Within HSE06 with spin–orbit coupling, the interface of GaSb with InP₀.₅₆₂₅Sb₀.₄₃₇₅, strained to InP₀.₅₆₂₅Sb₀.₄₃₇₅ (110) is found to have a barrier height for electrons going from GaSb to InP₀.₅₆₂₅Sb₀.₄₃₇₅ of -0.377 eV, a barrier height for holes going from GaSb to InP₀.₅₆₂₅Sb₀.₄₃₇₅ of 0.433 eV, a calculated band gap Eg of GaSb of 0.438 eV and a calculated band gap Eg of InP₀.₅₆₂₅Sb₀.₄₃₇₅ of 0.494 eV. Within a dielectric-dependent hybrid with spin–orbit coupling, the interface of β-Al₀.₂₅In₀.₂₅Ga₁.₅O₃ with β-Al₀.₂₅Ga₁.₇₅O₃, strained to β-Ga₂O₃ (2̄01) is found to have a barrier height for electrons going from β-Al₀.₂₅In₀.₂₅Ga₁.₅O₃ to β-Al₀.₂₅Ga₁.₇₅O₃ of 0.0913 eV, a calculated band gap Eg of β-Al₀.₂₅In₀.₂₅Ga₁.₅O₃ of 5.05 eV and a calculated band gap Eg of β-Al₀.₂₅Ga₁.₇₅O₃ of 5.25 eV. Within HSE06 with spin–orbit coupling, the interface of MgSe with CdSe, strained to Cd₀.₅Mg₀.₅Se (001) is found to have a barrier height for electrons going from MgSe to CdSe of -1.29 eV, a barrier height for holes going from MgSe to CdSe of -0.799 eV, a calculated band gap Eg of MgSe of 3.45 eV and a calculated band gap Eg of CdSe of 1.36 eV. Within a dielectric-dependent hybrid with spin–orbit coupling, the interface of PbZrO₃ with LaScO₃, strained to PbZrO₃ (001) (remark: this method failed a lab check: barrier for electrons) is found to have a barrier height for electrons going from PbZrO₃ to LaScO₃ of 1.79 eV.